Computed values

Q: What does DFT-r2SCAN give for B solute at the Σ7(21-30)[0001] STGB in hcp Ru (Ru-site substitution at the site of greatest compression, GB area per solute 0.61 nm²) (remark: this method missed its lab check)?
A: The solute trapping energy relative to an interstitial site in bulk Ru, negative if trapped is -1.08 eV.